Computed values

GaN(10$\bar{1}$0) with one NH$_{2}$ on each top Ga and one H on each top N, after 4.1 NH$_{2}$ per nm² are replaced by Br, 0.99 nm² cell / HSE06//r²SCAN+rVV10 / highest occupied level of the slab's upper half (relative to vacuum) -6.64 eV / lowest unoccupied level of the slab's upper half (relative to vacuum) -2.99 eV
β-Si$_{3}$N$_{4}$(10$\bar{1}$0) (bare starting surface) after loss of 4.5 N/nm² and uptake of 3 Br per N lost, 1.32 nm² cell / HSE06//r²SCAN+rVV10 (remark: a rebuilt layer, which a real surface needn't reach) / highest occupied level of the slab's upper half (relative to vacuum) -6.98 eV / lowest unoccupied level of the slab's upper half (relative to vacuum) -2.31 eV